With r2SCAN+rVV10, we obtain for the band of the Ge-H stretch of GeH bonded to three Si (one mode per cell) at the reacting site before the step Cl* + H* → HCl(g) (at the two atoms of one dimer (Si-Cl and Ge-H)) on otherwise clean Si(001)-(2×1) surface (2.4 nm² surface cell) an avg. bond length (stretching bonds) of 1.536 Å and a Cartesian interatomic force constant along the bond of 15.3 eV/Å².